Simulation summary

formula  space group  functional  one-dimensional rms displacement of Dy atoms at 0 K [Å]  one-dimensional rms displacement of C atoms at 0 K [Å]  one-dimensional rms displacement of O atoms at 0 K [Å]  one-dimensional rms displacement of N atoms at 0 K [Å]
Dy$_2$O$_2$(CN$_2$)  P$\bar{3}$m1  r2SCAN meta-GGA  0.030  0.057  0.052  0.063